The recoil ejection of SiH2 from the surface of H/Si(100)-(2×1) (1 H per dimer atom) + HCl (0.8 nm⁻²) (kick along the outward normal to the group SiH2 as a whole, which has 2 Si-Si bonds to the surface and whose Si lies 1.78 Å below the highest atom, 1.18 nm² cell at 0 K, one trajectory after a recoil of 6.438 eV) was studied in r²SCAN molecular dynamics, where its kinetic energy of the SiH2 along the normal (at 8.47 fs) equals 5.52 eV, its kinetic energy of the SiH2 along the normal (at 18.21 fs) equals 3.71 eV, its kinetic energy of the SiH2 along the normal (at 29.14 fs) equals 2.10 eV, its kinetic energy of the SiH2 along the normal (at 47.27 fs) equals 0.61 eV, its kinetic energy of the SiH2 along the normal (at 87.03 fs) equals 0.10 eV and its kinetic energy of the SiH2 along the normal (at 157.49 fs) equals 0.10 eV.